formula	case	method	remark	E_B(Ru 3d5/2) − E_B(substrate Ru 3d5/2) [eV]	initial-state part of BE(Ru 3d5/2) − BE(substrate Ru 3d5/2) [eV]	final-state term of ΔE_B(Ru 3d5/2) relative to the substrate peak [eV]
bare, unpassivated (110) RuAl	surface Ru atom (bonded to 6 Al and 4 Ru, and to Si and Cl of the adsorbate; 0.2 Å above the adsorbate-free surface's top heavy atom; one of 2 alike) beside reacted SiMe2Cl2 (split into C2H6Si (on Ru) and 2 × Cl (on Al and Ru)), at a coverage of 1.00/nm²	r2SCAN ΔSCF on r2SCAN+rVV10 geometries	its lab check passed, but had no case like this; other products may be lower	0.28	0.28	0.00